{"formula": "Pt3Se2S4", "case": "two-dimensional crystal", "xc": "MS2", "E_vac − E_CBM [eV]": 4.37}